[optB88-vdW on rev-vdW-DF2 geometries] (0001) face of 4H-SiC fully covered with OH, one on each surface Si atom, ordered monolayer of the aminosilane C10H17NSi (O-H* + R-SiMe2(NMe2) → O-SiMe2R* + HNMe2, R = phenyl), packing density 3.05 molecules/nm², 2 per supercell (remark: not checked against measurements; on the hexagonally stacked one of this polytype's two terraces): monolayer formation energy per molecule from the uncoated substrate and the vapor (negative values favorable) = -0.27 eV
[HSE] alpha-Al2O3 (R-3c), C on Al's site next to Zn on Al's site, charge -1, spin 1/2, about C1 symmetry, nucleus: Zn with 6 O at 1.92 to 2.20 Å, part of the defect, 2.84 Å from the atom with the most spin (remark: the isotropic part lacks core polarization): a_iso(⁶⁷Zn) = 1.41 MHz, b(⁶⁷Zn) (hyperfine convention A∥ = a + 2b) = 0.29 MHz
[GGA-PBEsol] Ru (elemental ruthenium) (P6_3/mmc), atomic phosphorus adsorbed on the (0001) surface, hcp-hollow P midway across the terrace with 3 bonds to terrace Ru, line density 1 P per 8.1 Å of step, close-packed B step (triangular riser), non-reconstructed (01-19) vicinal face, A-B step alternation, 10.5 Å mean terrace width: vertical distance above the unrelaxed terrace plane = 1.57 Å, minimum P-Ru distance = 2.28 Å
[DD-r2SCAN] rutile tin(IV) oxide, point defect Y_Sn, total magnetization (μB): 1 for q = 0, 0 for q = -1 (remark: from an extrapolated curve; such barriers missed their lab check, and real ones can be far lower): Marcus-theory energy barrier to electron capture, initial charge 0 = 0.44 eV, hole capture barrier Eb (classical, CCD, initial charge state q = -1) = 0.00 eV, Marcus barrier for valence-band hole capture by the -1 charge state = 0.00 eV
[HSE06 ΔSCF on r2SCAN geometries] amorphous indium zinc oxide with an atomic In:Zn ratio of 1:3, O atom (neighbours Zn at 1.99 Å (which has 3 O), Zn at 2.06 Å (4 O), In at 2.12 Å (5 O), In at 2.19 Å (6 O); 2.0 Å from the defect) at an O vacancy (charge 0; the missing O was bonded to 3 In and 1 Zn; nearest metals In at 1.8 Å, In at 2.0 Å, Zn at 2.5 Å, In at 2.7 Å and In at 3.5 Å) (remark: not checked against measurements; a learned potential made the glass; it may ionize in a larger cell): O 1s core-level shift (CLS) from the mean O binding energy in the pristine film = 0.17 eV
[HSE06 on r2SCAN+rVV10 geometries] γ-InSe (R3m) doped with Cl on 3.12% of the Se sites (5.3×10²⁰ cm⁻³), bulk layered host, neutral dopant superlattice, site next to 3 In on the +z side of its layer, pristine r2SCAN+rVV10 lattice constants, without spin-orbit coupling (remark: this method missed its lab check): calculated dopant-induced band-gap change ΔEg between host-derived band edges = -0.046 eV
[r2SCAN+rVV10//rev-vdW-DF2] Al(CH3)2Cl2* + Cu* → Al(CH3)Cl2* + Cu(CH3)* on θ-CuAl2(101) with mixed Al/Cu termination (remark: this method puts whole depositions too far uphill): reaction energy for separately adsorbed reactants and products = -0.32 eV
[r2SCAN ΔSCF on r2SCAN+rVV10 geometries] OH-terminated m-HfO2(-111) (terminal OH: 2.3 nm⁻², bridging OH: 2.3 nm⁻²), surface O atom (bonded to W of the adsorbate; accepting an H bond from O; 0.7 Å above the adsorbate-free surface's top heavy atom) beside the adsorbed product of the step O-H* + WCl5 → O-WCl4* + HCl, coverage 0.76 × 10¹⁴ cm⁻² (remark: its lab check passed, but had no case like this; the product may have lower forms): O 1s core-level binding energy (CLBE, from the surface's pre-adsorption vacuum level, aligned to one measured peak) = 536.23 eV, ΔBE(O 1s) vs. the substrate peak = 1.03 eV, O 1s core-level shift excluding final-state screening, relative to the same line of the substrate = 1.26 eV, core-hole screening contribution to the O 1s BE shift relative to the substrate signal = -0.23 eV
[RPBE on r2SCAN geometries] RuAl (Pm-3m), V migration by the vacancy mechanism, starting from V on Ru's site and a vacancy of Ru, whose lowest pair has V moved to Al's site, rich limits set by the pure elements or spontaneous vacancies, ignoring other compounds (remark: the same calculation in r2SCAN missed its lab check; an upper bound; diffusion in real samples may be far faster): Q with thermal equilibrium vacancies (Ru-rich limit) = 3.13 eV, Q with thermal equilibrium vacancies (Al-rich limit) = 1.86 eV
[r2SCAN+rVV10] amorphous carbon-doped silicon oxide (SiCOH) with a methyl/Si molar ratio of one third (represented by Si30C10O55H30), reaction Si-O + HBr → Si-Br + H-O of one molecule with one Si-O bond, attack at the Si of one SiO4 unit, 1.62 Å bond taken as typical, leaving O shared by 2 Si with a bridging angle of 137° (remark: barely checked against measurements; the glass is a bond-switching model; probably about 0.2 eV too low, to judge by coupled cluster on molecules; the attacked bond doesn't fully break): E(TS) − E(free molecule) − E(empty glass) = 1.39 eV, reaction barrier measured from the molecule's most stable state beside the bond = 1.40 eV
[r2SCAN ΔSCF on r2SCAN+rVV10 geometries] clean GaN(10-10) surface, surface Ga atom (bonded to 3 N, and to Cl of the adsorbate; 0.1 Å below the adsorbate-free surface's top heavy atom; one of 2 alike) beside intact adsorbed TiCl4, coverage 1.01 × 10¹⁴ cm⁻² (remark: its lab check passed, but had no case like this; partly dissociated, with a bond stretched by over 18%; its calibration, in a metal, may not carry over): Ga 2p3/2 core-level binding energy (CLBE, from the surface's pre-adsorption vacuum level, aligned to one measured peak) = 1122.53 eV
[rev-vdW-DF2] hydroxylated α-cristobalite SiO2(101) (single silanols, 4.9 OH/nm²), band of the symmetric Ru-C stretch of CH bonded to two C and Ru (one mode per cell) at the reacting site before the step O-Ru(C5H5)* + HCOOH → O-Ru(O2CH)* + CpH (earlier: RuCp2 binds at O-H and loses Cp as CpH), in-plane cell area of 1.6 nm² (remark: such values missed their lab check in r2SCAN+rVV10; less sure, as it couples to atoms that were held): vibrational frequency in the harmonic approximation = 421 cm-1
[LDA on PBEsol geometries] CoSi2 (cobalt disilicide) (Fm-3m), copper atoms randomly occupying cobalt lattice sites, c = 2.9/100 per lattice site, or 9% relative to Co sites only: Fermi-level DOS per atom = 0.28 states/(eV atom)
[a mean-field microkinetic model on rev-vdW-DF2 (worse than guessing on published processes)] thermal ALD cycle WBr5/purge/O2/purge/NH3/purge for W growth on W(110), doses: 10 Pa for 2 s then 100 Pa for 10 s then 100 Pa for 10 s, with 5 s purges (remark: this model missed its lab check; saturation is unsure, as dense layers rebuild the surface; no growth of W, with solid W17O47 favoured; that may be false, as this functional puts deposition too far uphill): net W deposition per ALD cycle at 100 °C = 0.00 atoms/nm², net W deposition per ALD cycle at 200 °C = 0.00 atoms/nm², net W deposition per ALD cycle at 300 °C = 0.00 atoms/nm², net W deposition per ALD cycle at 400 °C = 0.00 atoms/nm²
[r2SCAN ΔSCF] 2H-tungsten(IV) selenide, (V_Se + Re_W) complex, 2H polytype, at the measured lattice, charge +1, atom: W with 5 Se at 2.49 to 2.53 Å and 1 Re at 3.07 Å, 2.5 Å from the defect (remark: such values missed their lab check, which had only other elements; less sure, as charge may have moved towards the hole): W 4f core-level binding energy shift from the defect-free crystal = 0.50 eV, core-hole screening component of the tungsten 4f XPS chemical shift vs. the defect-free crystal = -0.06 eV
[PBEsol ΔSCF on HSE06 geometries] 4H-SiC(11-20) surface covered with nitrided SiO2, added C atom (bonded to 4 C at 1.65 to 1.71 Å; 3.7 Å into the 4H-SiC from the interface) at C on Si's site (charge 0; 3.7 Å into the 4H-SiC from the interface) in a stack (remark: atoms' shifts narrowly missed their lab check; one small model of the interface): C 1s binding energy minus its average over interior sites of the 4H-SiC without the defect = 3.36 eV, ΔE_init(C 1s) relative to the mean binding energy inside defect-free 4H-SiC = 3.46 eV, C 1s CLS, final-state part (ref. mean line inside defect-free 4H-SiC) = -0.10 eV
[HISS + one-dimensional multiphonon theory with HSE06 coupling] AlN (aluminium nitride), point defect Re_Al, total magnetic moment 4 μB for q = 0 and 5 μB for q = -1, metastable configuration at q = 0 (remark: such values missed their lab check badly, and real capture can be far faster): electron trapping cross-section at room temperature, direct multiphonon mechanism, trap charge 0 before capture = 4.9e-18 cm²
[RPBE ΔSCF on r2SCAN+rVV10 geometries] adsorbate-free Mo (110) facet, C atom (bonded to H and 2 C, and to Mo of the surface; one of 2 alike) of intact adsorbed MgCp2, coverage 0.89 × 10¹⁴ cm⁻² (remark: its lab check passed, but had no case like this; partly dissociated, with a bond stretched by over 18%): C 1s BE (vs. EF, one-point calibration to experiment) = 284.07 eV
[HSE06-D3(BJ)//r2SCAN+rVV10] otherwise uncovered (110) surface of GaAs, reaction PH3(g) + Cl* → PH2* + HCl(g) (exchange with a surface group; the molecule's H atom bonds to the surface group's Cl atom, and the rest of the molecule stays on the surface) at a surface Ga atom, next to an H-covered As atom, in-plane cell area 1.35 nm² (remark: not checked against measurements; a lower path may exist; the barrier may be largely the molecule's release from another site): ΔE‡ (from the adsorbed state) = 1.73 eV, saddle-point energy relative to the separated reactants = 0.53 eV, backward barrier from the adsorbed products = 0.02 eV, energetic span δE, max(Ej − Ei) with state j after state i, desorption included = 2.14 eV
[HSE06 on r2SCAN geometries] amorphous In-Ga-Zn oxide (In:Ga:Zn = 1:2:1), O atom (bonded to 1 In and 2 Ga; 2.72 Å from the defect) at an O vacancy holding one H (charge +1; as H on metal; the missing O was bonded to 2 In, 1 Ga and 1 Zn; nearest metals Zn at 2.0 Å, In at 2.2 Å, In at 2.3 Å, Ga at 2.5 Å and In at 3.3 Å) (remark: such values missed their lab check; a learned potential made the glass): NQCC C_Q for ¹⁷O = 6.04 MHz
[r2SCAN on r2SCAN+rVV10 geometries] bare monoclinic ZrO2(-111), I atom (bonded to Hf, and to 2 Zr of the surface) of intact adsorbed HfI4, coverage 0.75 per nm²: initial-state Bader charge of I (no core hole) = -0.59 e, Bader atomic charge q(I) in the core-hole final state, hole charge counted = 0.05 e, number of electrons gained by the adsorbate on core-hole formation from Bader analysis, which overestimates the charge transfer = 0.22
[PBEsol on r2SCAN geometries] OsAl (Pm-3m), In migration by the vacancy mechanism, on Os's site, paired with a vacancy of Os (remark: not checked against measurements): vacancy–solute binding energy, positive for attraction = 0.24 eV
[LDA] Be/Si co-doped rocksalt GaN with 25% Be and 25% Si on the cation sites, σ = 0, single SQS configuration, Ga24Be12Si12N48 (remark: the same calculation in r2SCAN+rVV10 missed its lab check): total energy difference with respect to the wurtzite phase = 792.2 meV per formula unit
[r²SCAN] beta-gallium sesquioxide (C2/m), (V_O + Zn_Ga) complex, charge +1, on the O site with 3 Ga at 1.84 to 1.94 Å and the Ga site with 4 O at 1.84 to 1.87 Å, atom: O with 2 Ga at 1.82 to 1.90 Å and 1 Zn at 1.84 Å, 1.8 Å from the defect: ground-state partial charge on oxygen from Bader analysis = -1.28 e, O Bader charge variation ΔQ with respect to the perfect lattice = 0.02 e
[HSE] beta-trisilicon tetranitride, (Mg_Si + B_Si) complex, charge 0, spin 1/2, about C1 symmetry, nucleus: Mg with 4 N at 1.90 to 2.06 Å, part of the defect, 2.06 Å from the atom with the most spin (remark: the isotropic part lacks core polarization): A_iso(²⁵Mg) = 2.15 MHz, ²⁵Mg axial hyperfine parameter b (A∥ = a + 2b) = -0.60 MHz
[rev-vdW-DF2] the reaction Cu(dmap)* → Cu* + dmap* on Al/Cu-terminated η2-CuAl(001) (axes b < c < a), dmap: 1-dimethylamino-2-propoxide (remark: this method missed its lab check; the surface itself rearranges; DFT didn't follow the whole path): forward barrier Ea,fwd, referenced to the adsorbed reactant = 0.54 eV
[HSE06 on r2SCAN geometries] amorphous 3:1:1 indium-gallium-zinc oxide, In atom (bonded to 6 O; 2.99 Å from the defect) at interstitial H (charge +1; as a hydroxyl; nearest metals In at 2.6 Å, Ga at 2.7 Å, In at 2.7 Å, In at 2.9 Å and In at 3.0 Å) (remark: such values missed their lab check, which had only other elements; a learned potential made the glass): nuclear quadrupole interaction constant C_Q(¹¹⁵In) = 134 MHz
[ωB97M-V/SMD//B3LYP-D4] wet-chemical oxidation by aqueous HO2⁻ of the Ge-H bond in Ge(GeH3)2(OH)-H (cluster model for germanium), single-step oxidation in 1 M etchant, 3 extra water molecules treated explicitly (remark: this method missed its lab check; probably too high, as this functional overestimates saddles with a long O-O bond; ωB97M-V's barriers for Ge and SiGe are far above those from measured etch rates): ΔG‡ at 25 °C (maximum rise in G from the reactants or any prior minimum) = 116.3 kJ mol⁻¹, log10 of the per-bond transition state theory rate in s⁻¹ at 25 °C in 1 M etchant = -7.6, base-10 logarithm of the second-order rate constant per bond in L/(mol·s) from the Eyring equation at 25 °C and infinite dilution = -7.6
[LDA] perovskite SrTiO3 with 4 Ba for Sr in 8 formula units, one quasi-random cell, (111) film at 0% biaxial strain, space group Cc, pseudocubic axes a ≤ b ≤ c (remark: the same calculation in PBEsol on the r2SCAN+rVV10 structure missed its lab check; for one orientation of the dopants): ε∞ along a = 6.32, high-frequency dielectric constant along b = 6.34, ε∞ along c = 6.34
[RPBE] one W atom adsorbed on the Cu(110) slab with an applied equibiaxial tensile strain of 1.5% (remark: not checked against measurements; the adatom is metastable, as it's lower once it enters or rearranges the surface; functionals disagree on its spin): activation energy for surface diffusion by hopping, second-lowest-barrier direction = 1.620 eV, Ea for exchange with a surface atom = 0.088 eV
[GGA-PBEsol] single Co atom adsorbed at the B step edge (triangular microfacet) of Os(0001) (remark: the same calculation in r2SCAN+rVV10 missed its lab check on metal adatoms): E_ads at the step foot (vs. free atom, negative = bound) = -5.482 eV
[r2SCAN+rVV10//rev-vdW-DF2] the reaction SiH3N(CH3)2* → N(CH3)2* + SiH3* on Si-terminated MnP-type RhSi(011) (axes b < a < c) precovered with 12.6 Si per nm², 1.58 nm² cell (remark: not checked against measurements; the search may have missed a lower arrangement of the layer): reaction energy for separately adsorbed reactants and products = -0.64 eV